Calculated properties

At the DFT-HSE06 level, a Y atom (bonded to 6 O at 2.14 to 2.45 Å; 3.6 Å into the amorphous Y2O3 from the interface) in a stack of a-Y2O3/a-SiO2 stack (remark: one small model of the interface) shows an intrinsic-atomic-orbital (IAO) charge of Y (ground state) of 1.27 e.